DFT-r2SCAN gives an In atom (with a share of the trapped electrons; neighbours O at 2.14, 2.29 and 2.37 Å; H at 2.16 Å; nearest metal In at 2.96 Å; 1.62 Å from the defect) at an O vacancy holding one H (charge -1; as H on metal; the missing O was bonded to 3 In; nearest metals In at 1.6 Å, In at 2.1 Å, In at 2.2 Å, Ga at 2.9 Å and Ga at 3.5 Å) in a-InGaZnO4 (cooling rate 3 K/ps) (remark: a learned potential made the glass; metals trap two of the electrons, and in HSE06 such forms are almost never as stable as charge +1) a change in s-orbital occupation in the atomic sphere relative to the same atom in the defect-free structure of 0.23.